First-principles data

| Crystal | Space group | Functional | net magnetic moment μ [μB per atom] |
|---|---|---|---|
| EuScSb | I4/mmm, #139 | r²SCAN+rVV10 | 2.69 |